First-principles data

| Formula | System | Method | Remark | Adsorption energy for molecular (undissociated) adsorption, negative if favorable [eV] |
|---|---|---|---|---|
| amorphous HfO2 with 6.7 OH per 100 Å² of surface | GaCl3 adsorbed on a full inhibitor layer of (dimethylamino)trimethylsilane (bound by SiMe3(NMe2) + H* → SiC3H9* + C2H7N; 2.5 per nm²), less one molecule per cell,, lateral cell area: 1.19 nm² | optB88-vdW//r2SCAN+rVV10 | not checked against measurements; one patch of a glass that a learned potential made | -1.87 |
| clean TiN(100) surface | MoCl5 adsorbed on a full inhibitor layer of ethanethiol (bound by EtSH → C2H5S* + ½ H2; 5.0 per nm²), less one molecule per cell,, lateral cell area: 1.78 nm² | rev-vdW-DF2//r2SCAN+rVV10 | not checked against measurements | -3.04 |
| bare W(110) | WCl5 adsorbed on a full inhibitor layer of butanethiol (bound by BuSH → C4H9S* + ½ H2; 6.1 per nm²), 1.48 nm² cell | optB88-vdW//r2SCAN+rVV10 | not checked against measurements; the adsorbed precursor is ionized, so this holds only at about one per cell | -1.18 |
| amorphous Ta2O5 with 4.7 OH per 100 Å² of surface | tricarbonyl(trimethylenemethane)ruthenium adsorbed on a full inhibitor layer of butylphosphonic acid (bound by BuPO3H2 + OH* → PC4H10O3* + H2O; 4.7 per nm²), lateral cell area: 1.27 nm² | HSE06-D3(BJ)//r2SCAN+rVV10 | not checked against measurements; one patch of a glass that a learned potential made; the slab has a lower form | -0.51 |
| amorphous SiO2 with 4.1 OH per 100 Å² of surface | dicarbonyl(methylcyclopentadienyl)(nitrosyl)molybdenum adsorbed on a full inhibitor layer of bis(dimethylamino)dimethylsilane (bound by SiMe2(NMe2)2 + H* → SiC4H12N* + C2H7N; 2.1 per nm²), lateral cell area: 1.45 nm² | rev-vdW-DF2//r2SCAN+rVV10 | not checked against measurements; one patch of a glass that a learned potential made; the slab has a lower form | -0.72 |
| bare (0001) face of ruthenium | tricarbonyl(trimethylenemethane)ruthenium adsorbed on a full inhibitor layer of butylsilane (bound by SiH3(nBu) → SiC4H10* + H2; 6.3 per nm²), less one molecule per cell,, lateral cell area: 1.57 nm² | optB88-vdW//r2SCAN+rVV10 | not checked against measurements; the reference layer relaxed to a lower form | -0.58 |
| bare (111) face of copper | bis(2,4-dimethylpentadienyl)ruthenium adsorbed, lateral cell area: 1.48 nm² | r2SCAN+rVV10 | - | -1.17 |
| amorphous Al2O3 with 7.2 OH per nm² | bis(acetylacetonato)dioxomolybdenum adsorbed on a full inhibitor layer of acetic acid (bound by AcOH + OH* → C2H3O2* + H2O; 5.4 per nm²), less one molecule per cell,, 1.11 nm² cell | rev-vdW-DF2//r2SCAN+rVV10 | not checked against measurements; one patch of a glass that a learned potential made; the reference layer relaxed to a lower form; the slab has a lower form | -0.88 |